Simulation summary

formula  system  method  remark  ΔE_seg for the most stable segregation site, bulk Ir substitutional reference (negative = attractive) [eV]
Sn-doped Ir Σ5 (310)[001] symmetric tilt grain boundary (fcc)  Γ = 1/0.94 atoms/nm²  r²SCAN  this method missed its lab check  -1.11